First-principles data

Q: What does r2SCAN+U give for tetragonal Ac₂NiMnO₆ (space group I4/m)?
A: The excess volume ΔV/V of the FM configuration over the antiparallel configuration is -0.21 % and the ratio of magnetic moment magnitudes, parallel to antiparallel spin order is 1.02.